Crystal & Symmetry & Case & Theory & Remark & Isotropic ¹¹⁹Sn hyperfine coupling constant A_iso [MHz] & Anisotropic part (A∥ − a)/2 of the ¹¹⁹Sn hyperfine interaction [MHz] \\
\hline
rutile SnO2 & P42/mnm & Ag on Sn's site, charge 0, spin 1/2, about C2h symmetry, nucleus: Sn with 6 O at 2.02 to 2.07 Å, 3.74 Å from the atom with the most spin, mean of 2 alike & r2SCAN on HSE06 geometries & the isotropic part lacks core polarization & 67.6 & -4.12 \\